Compound & Space group & Functional & Sliding energy barrier [meV Å⁻²] & Interlayer slip barrier (harder-to-shear interface if there are two) [meV Å⁻²] \\
\hline
ThSiTe & Cmmm & r2SCAN+rVV10 & 13.54 & 13.54 \\